Formula	Case	Theory	Remark	Result
N on O's site in amorphous Ga2O3	at an O site originally bonded to Ga at 1.86 Å, Ga at 1.89 Å, Ga at 1.96 Å, Fermi level at the conduction band minimum, against ½N2 and ½O2	DFT (r2SCAN)	a learned potential made the glass; not checked against measurements, and a related check on crystals missed; one site in one model	ΔEf (charge +1) 6.41 eV; ΔEf (charge -1) 3.23 eV
self-trapped hole center in the peroxide configuration (q = +2) in amorphous In-Ga-Zn oxide (1:3:2 cation ratio)	averaged over sites at the valence band maximum, Fermi level at the CBM, relative to the defect-free film	DD-PBE0	a learned potential made the glass; not checked against measurements, and a related check on crystals missed	ΔEf (charge +2) 5.24 eV
CH3CH(CH)NC(CH3)NCH(CH2)CH3* on Co(0001)	-	RPBE//rev-vdW-DF2	the same calculation in rev-vdW-DF2 missed its lab check	E_form (ref. CH4(g), NH3(g), H2(g)) 10.85 eV
cyclo[CH(SiH2)CHCHCHCH]/TaSi2(10-12) adsorption system (Si-terminated surface)	-	r²SCAN+rVV10//rev-vdW-DF2	the same calculation in rev-vdW-DF2 missed its lab check	E_form (ref. SiH4(g), CH4(g), H2(g)) 4.51 eV